First-principles data

Formula  Symmetry  Case  Functional  Remark  Result
Rh$_{2}$Si (rhodium silicide)  Pnma, No. 62  C interstitial  RPBE  not checked against measurements  formation energy above that of the most favorable C site, at the Rh-rich extreme where the formation energy of a native defect falls to zero 1.59 eV; formation energy above that of the most favorable C site, at the Si-rich extreme where the formation energy of a native defect falls to zero 0.18 eV; relative formation energy of C (most stable site = 0) at chemical potentials midway between the two limits 0.29 eV
c-[C(CHCH)CHCHCHCHCH]* + O* → c-[C(CCH)CHCHCHCHCH]* + OH* on Mo(110)  -  -  rev-vdW-DF2  -  transition-state C–H bond length for the bond being broken 1.59 Å; length of the forming H-O bond in the transition state 1.21 Å; magnitude of the imaginary frequency at the transition state in the rigid-slab approximation 1582 cm^-1; net Bader charge of the adsorbate at the transition state -2.63 e; zero-point energy correction to the forward activation energy -0.15 eV